First-principles data

- H$_3$PO$_4$-mediated In–N bond scission in aqueous [In(OH)$_3$–NH$_2$]⁻ (cluster model for InN in alkaline media), 3 additional explicit H₂O, etchant at 1 mol L⁻¹, path starting with binding of the new group at the metal center: LC-ωPBE-D3(BJ)/SMD//B3LYP-D4 (remark: this method missed its lab check; includes the metal's uptake of water; the metal may hold too few waters) Gibbs free energy of the reactant complex relative to the separated reactants at 25 °C -124.1 kJ/mol, free energy of the In–O bond-forming transition state TS1 relative to the isolated reactants at 25 °C -108.3 kJ/mol, Gibbs free energy of the intermediate (bond intact, new non-water ligand on the metal) relative to the separated reactants at 25 °C -141.0 kJ/mol, G(TS2) − G(separated reactants) for the In–N bond-breaking step at 25 °C -91.0 kJ/mol, relative free energy of the product complex (PC) at 25 °C, with the sum of the isolated reactants set to zero -115.2 kJ/mol